compound & space group & case & experimental value & theory & result \\
\hline
Ag5 Ba2 Bi1 S6 & C2/m & point defect $\mathrm{As_{S}}$ (next to 3 Ag, 2 Ba and 1 Bi), 16.7% As & - & HSE & calculated largest gap near E$_{F}$ 0.999 eV; calculated energy of the lowest unoccupied state relative to the highest occupied state 0.000 eV \\
rhombohedral LaAlO3 & R-3c & - & band gap 5.6 eV (perovskite) & HSE & calculated largest gap near E$_{F}$ 5.334 eV; calculated energy of the lowest unoccupied state relative to the highest occupied state 5.334 eV \\
KCuO & I4/mmm & Tl substituting for K, 1 in 12 & - & HSE & calculated largest gap near E$_{F}$ 2.861 eV; calculated energy of the lowest unoccupied state relative to the highest occupied state 2.861 eV \\
cadmium indate & I4$_{1}$/amd & point defect $\mathrm{Na_{Cd}}$, 1 in 4 & - & OFR2 & calculated largest gap near E$_{F}$ 1.242 eV; calculated energy of the lowest unoccupied state relative to the highest occupied state 0.000 eV \\
Ge2 Hf1 O8 Zr1 & Pm & neutral point defect $\mathrm{Ge_{Hf}}$, 48-atom cell & - & HSE & calculated largest gap near E$_{F}$ 3.689 eV; calculated energy of the lowest unoccupied state relative to the highest occupied state 3.689 eV \\
ordered Cd$_{0.625}$Hg$_{0.375}$Te & P$\bar{4}$ & neutral point defect $\mathrm{v_{Cd}}$ (site 1 of 4), 32-atom cell & - & HSE & calculated largest gap near E$_{F}$ 0.986 eV; calculated energy of the lowest unoccupied state relative to the highest occupied state 0.000 eV \\
wurtz-stannite copper zinc silicon sulfide & - & point defect $\mathrm{Sb_{Si}}$, 1 in 4 & undoped Cu2ZnSiS4 (orthorhombic, wurtzite-derived, Pmn21): band gap 2.94 eV & GW (G0W0 from HSE06) & calculated largest gap near E$_{F}$ 1.105 eV; calculated energy of the lowest unoccupied state relative to the highest occupied state 1.000 eV \\
F3 Mo1 Na3 O3 & R3 & neutral point defect $\mathrm{He_{i}}$, 30-atom cell & - & DSH & calculated largest gap near E$_{F}$ 8.440 eV; calculated energy of the lowest unoccupied state relative to the highest occupied state 8.440 eV \\
Nb1 O5 Ta1 & Cc & - & - & HSE & calculated largest gap near E$_{F}$ 4.391 eV; calculated energy of the lowest unoccupied state relative to the highest occupied state 4.391 eV \\
Al3 As7 Ga2 In2 & Cm & point defect $\mathrm{P_{As}}$ (site 3 of 4), 1 in 14 & - & HSE & calculated largest gap near E$_{F}$ 1.674 eV; calculated energy of the lowest unoccupied state relative to the highest occupied state 1.674 eV \\
rhombohedral BiAlO3 & R3c & Cr substituting for Al, 1 in 8 & - & r2SCANh & calculated largest gap near E$_{F}$ 3.623 eV; calculated energy of the lowest unoccupied state relative to the highest occupied state 3.623 eV; total spin magnetic moment of the cell 3 μ_B; largest local magnetic moment (spin contribution) 2.541 μ_B \\
α-rubidium azide & I4/mcm & point defect $\mathrm{Sr_{Rb}}$, 1 in 8 & - & HSE & calculated largest gap near E$_{F}$ 4.952 eV; calculated energy of the lowest unoccupied state relative to the highest occupied state 0.000 eV \\